DFT (r2SCAN) run on chalcopyrite silver aluminum selenide, +1.6% uniaxial strain parallel to [110] finished: median energy of the optical transitions = 5.836 eV, energy relative to the unstrained cell = 1.010 meV/atom, uniaxial stress, positive in tension = 0.837 GPa
MACE-MPA-0+D3(BJ) (machine-learned potential) run on Ba3SiS (space group Imma, #74) (remark: without LO-TO splitting) finished: highest zone-center phonon = 243 cm⁻¹
DFT (r2SCAN) run on BaBi2O6 (space group P-31m, #162) finished: electron effective mass = 0.46 electron masses
hybrid DFT (HSE06) run on Pb4Sn3S6Se (space group Cm), -1% uniaxial strain along [010] finished: volume = 26.4 Å³ per atom
DFT (r2SCAN) run on WNi7 (space group Fm-3m, #225) finished: density of states within about 0.2 eV of the Fermi level = 0.837 states/eV per atom, spin polarisation near the Fermi level = -44.03 %
DFT-PBEsol run on InAlS3 (space group Pm-3m, #221) finished: calculated band gap = 0.00 eV
hybrid DFT (HSE06) run on CaBi2TiO6 (space group R3, #146), at 8 gigapascals finished: calculated smallest direct gap = 4.093 eV
DFT-PBEsol run on Ti2CoPt2Si4 (space group P-3m1, #164) finished: bulk modulus = 172 GPa
SevenNet-l3i5 (machine-learned potential) run on TaNi2Mo8 (space group C2/m, #12) finished: shear modulus (Hill average) = 45.80 GPa, Young's modulus (Hill average) = 128.8 GPa, Poisson's ratio (Hill average) = 0.406, longitudinal speed of sound in a polycrystal = 5.257 km/s, transverse speed of sound in a polycrystal = 2.091 km/s, elastic Debye temperature = 283.7 K
hybrid DFT (HSE06) run on Cd5Be3S7Te (space group Cm, #8), -1% uniaxial strain parallel to [010] finished: volume = 21.6 Å³ per atom
DFT (r2SCAN) run on BaCa2GaO4F (space group I4/mcm, #140), using the BaSr2GaO4F cell parameters (remark: doubtful) finished: hole mass (harmonic mean over directions) = 2.468 m_e
rSCAN run on TaW6Ru (space group P4/mmm, #123) finished: volume = 15.7 Å³ per atom